First-principles data

Q: What does PBEsol+DMFT give for the (10-10) surface of Zr3PtPd2Al3 (space group P-62m) (6.0 Å film)?
A: The largest persistent d-electron local moment in the paramagnet is 0.024 Bohr magnetons, the largest instantaneous d-electron local moment is 0.770 Bohr magnetons and the quasiparticle mass enhancement 1/Z is 1.004.

Task: estimate the DSH result for MoN₂ (space group P6̄m2).
Answer: calculated largest energy gap near the Fermi level 1.187 eV and calculated energy gap between occupied and unoccupied states 1.187 eV

Task: estimate the hybrid DFT (HSE06) result for TlRbCsCl₅ (space group Imm2).
Answer: calculated E_gap 3.56 eV

Task: estimate the hybrid DFT (HSE06) result for the (010) surface of InAl2NAs2 (space group Cm) (5.6 Å film).
Answer: calculated Eg (direct) 1.421 eV